1. PrNiGe (space group I41md): DFT-r2SCAN shear modulus 38 GPa, elastic modulus 100 GPa
2. Sr₄PdCd₃ (space group P4/mmm, No. 123): r²SCAN+rVV10 ρ_calc 5.48 g/cm^3, E_compound − E_competing phases 38 meV atom⁻¹, E_coh 2.39 eV per atom, total density of states (TDOS) at EF 0.61 per eV per atom
3. CaNi₃₁ (space group I4/mmm, No. 139): r²SCAN, harmonic lowest optical phonon frequency ω_opt(Γ) in r2SCAN (< 0 if imaginary) 115 cm-1, ω_max(Γ) (r2SCAN, no LO-TO splitting) 329 cm-1, lowest r2SCAN phonon frequency at zone-boundary points q = G/2 (negative if imaginary) 74 cm-1, largest imaginary phonon frequency (r2SCAN, given as negative, 0 if none) 0 cm-1, maximum phonon frequency (r2SCAN) 329 cm-1, r2SCAN phonon frequency averaged over all modes 201 cm-1
4. AgBiP₂Se₆ (space group R3̄, No. 148), (0001) face: r²SCAN+rVV10 IP 5.87 eV
5. MgZn3Se4 (space group I-42m): DFT-r2SCAN ρ_calc 4.72 g/cm^3, E_compound − E_competing phases 11 meV atom⁻¹, E_coh 3.02 eV per atom
6. Fe2Rh5Ge (space group Pbam): DFT-r2SCAN ρ_calc 10.66 g/cm^3, E_compound − E_competing phases -2 meV atom⁻¹, E_coh 5.35 eV per atom, total density of states (TDOS) at EF 0.41 per eV per atom
7. NaHf₂N₃ (space group Cmcm, No. 63): DFT-r2SCAN shear modulus 61 GPa, elastic modulus 158 GPa
8. Ga₂VO₄ (space group Imma, No. 74), neutral vacant oxygen site, oxygen chemical potential at its upper limit: DFT-r2SCAN E_form 4.35 eV
9. molybdenum monoboride (space group Pmma, No. 51): DFT-r2SCAN total magnetic moment per atom 0.00 μ_B/atom
10. Sc₄C₃ (space group I4̄3d, No. 220), (100) face, atoms: as cut: band alignment in G0W0 (on r²SCAN's bands) E_vac − E_VBM at the G0W0 level 4.18 eV, E_vac − E_CBM (G_0W_0) 3.19 eV
11. ZrRhSi₂ (space group Pnma, No. 62), (010) face: DFT-r2SCAN specific surface energy 1.62 J/m2
12. Ba₂Nb₂O₇ (space group C2/m, No. 12), (110) face: DFT-r2SCAN IP 6.31 eV
13. Sr₂LaAu₃ (space group Cmmm, No. 65): DFT-r2SCAN formation enthalpy -0.81 eV per atom
14. majindeite (Mg₂Mo₃O₈): DFT-HSE06 total magnetic moment per atom 0.00 μ_B/atom
15. Mo₂Si (space group I4/mcm, No. 140): DFT-r2SCAN average volume per atom 14.4 Å³ per atom
16. GdICl₂ (space group P2₁/m, No. 11): PBEsol, at the ground state's structure estimated EC − E_5d(Ce³⁺) 0.64 eV
17. fluorite-type magnesium fluoride: DFT-r2SCAN total magnetic moment per atom 0.00 μ_B/atom
18. ScRh₂Sn₂ (space group P4/nmm, No. 129): DFT-r2SCAN ρ_calc 8.11 g/cm^3, E_compound − E_competing phases 268 meV atom⁻¹, E_coh 4.81 eV per atom, total density of states (TDOS) at EF 0.63 per eV per atom
19. antiperovskite Ni₃InN: DFT-r2SCAN ρ_calc 8.96 g/cm^3, E_compound − E_competing phases -37 meV atom⁻¹, E_coh 4.35 eV per atom, total density of states (TDOS) at EF 0.30 per eV per atom
20. Sr₄TiSn₅O₁₆ (space group Cm, No. 8): r²SCANh formation enthalpy -2.37 eV per atom
21. Ag₄In₃Sb(SeO₄)₈ (space group C2/m, No. 12), (201̄) face: DFT-r2SCAN IP 6.01 eV
22. Sb₄As₃ (space group R3̄m, No. 166): r²SCAN+rVV10 shear modulus 29 GPa, elastic modulus 70 GPa
23. PbMg15Te8S8 (space group C2): HSEsol bandgap calculated with spin–orbit coupling (SOC) 2.27 eV, ρ_calc 3.47 g/cm^3, E_compound − E_competing phases 90 meV atom⁻¹
24. HfSe₂S (space group P2₁/m, No. 11), scheme: MBD-FI, parts: layers: HSE06+MBD-FI (on r²SCAN+rVV10's structures) exfoliation energy at the HSE06+MBD-FI level 17.9 meV/Å²
25. TiOsP (space group P6̄2m, No. 189): DFT-r2SCAN total magnetic moment per atom 0.00 μ_B/atom
26. CsCu₃Te₃ (space group Cmcm, No. 63): DFT-r2SCAN formation enthalpy -0.39 eV per atom
27. CuGaOS (space group P21/c), interstitial Ni: r²SCAN, against HSE06's band edges donor ionization energy ΔED from the conduction band edge 0.69 eV, distance of the deepest charge transition level from the closer band edge 0.64 eV
28. Li2TeO4 (space group P4122): DFT-r2SCAN ρ_calc 4.51 g/cm^3, E_compound − E_competing phases -51 meV atom⁻¹, E_coh 4.08 eV per atom; vs experiment: density = 4.48 g/cm³ (tetragonal, distorted inverse spinel, measured density)
29. CuCd₂AlS₄ (space group I4̄, No. 82): DFT-r2SCAN Eb (hydrogenic donor) 35.5 meV, hydrogenic donor radius 22.6 angstrom, static permittivity εs in the screened Coulomb potential of a point charge 8.9
30. InSbSe (space group Pm): rev-vdW-DF2 ρ_calc 5.20 g/cm^3, E_compound − E_competing phases 39 meV atom⁻¹
31. V₇Sn (space group I4/mmm, No. 139): DFT-r2SCAN (remark: the magnetic order is undecided) max. atomic moment 1.13 Bohr magnetons, Js 0.07 T, absolute DOS spin polarization at EF 4 %, energy gain of the FM state over the most stable alternative spin configuration -19 meV per magnetic atom
32. Cd5OS4 (space group I-4m2): r²SCAN+D4 ρ_calc 5.12 g/cm^3, E_compound − E_competing phases 51 meV atom⁻¹